First-principles data

Task: estimate the r2SCAN on HSE06 geometries result for a La-for-Zr substitution neighboring a Ta-for-Zr substitution in m-zirconia (charge -1, spin 1/2, about C1 symmetry, nucleus: Ta with 7 O at 1.99 to 2.25 Å, part of the defect and with the most spin) (remark: transition-metal guests' couplings missed their lab check; the orbital term is left out, and may be large; the isotropic part lacks core polarization; in a test radical the isotropic part was over 25% off the all-electron value).
Answer: dipolar hyperfine coupling constant of ¹⁸¹Ta (T in A∥ = a_iso + 2T) -51.6 MHz

Q: What does DD-PBE0 on HSE06 geometries give for a C-for-O substitution neighboring a Ta-for-Hf substitution in polar orthorhombic hafnium oxide in No. 29 (charge 0, spin 1/2, on the O site with 3 Hf at a mean 2.10 Å, about C1 symmetry, nucleus: Ta with 1 C at 1.96 Å and 6 O at 2.04 to 2.25 Å, part of the defect, 1.96 Å from the atom with the most spin) (remark: transition-metal guests' couplings missed their lab check; this charge is never the stable one; the electron may be partly the host's own; the orbital term is left out, and may be large; the isotropic part lacks core polarization)?
A: The dipolar hyperfine coupling constant of ¹⁸¹Ta (T in A∥ = a_iso + 2T) is -12.5 MHz.

Q: What does DD-PBE0 on HSE06 geometries give for a Ta-for-Hf substitution in ordered Hf₀.₅Zr₀.₅O₂ in No. 7 (polar orthorhombic phase, Hf and Zr in alternate (001) planes, charge -1, spin 1, about C1 symmetry, nucleus: Ta with 7 O at 2.11 to 2.30 Å, part of the defect and with the most spin) (remark: transition-metal guests' couplings missed their lab check; the orbital term is left out, and may be large; the isotropic part lacks core polarization)?
A: The dipolar hyperfine coupling constant of ¹⁸¹Ta (T in A∥ = a_iso + 2T) is 15.5 MHz.

Q: What does DD-PBE0 on HSE06 geometries give for interstitial Ta in α-Al2O3 in R-3c (charge 0, spin 1/2, about C1 symmetry, nucleus: Ta with 6 O at 2.16 to 2.22 Å and 2 Al at 2.31 Å, part of the defect and with the most spin) (remark: transition-metal guests' couplings missed their lab check; the orbital term is left out, and may be large; the isotropic part lacks core polarization)?
A: The dipolar hyperfine coupling constant of ¹⁸¹Ta (T in A∥ = a_iso + 2T) is 35.9 MHz.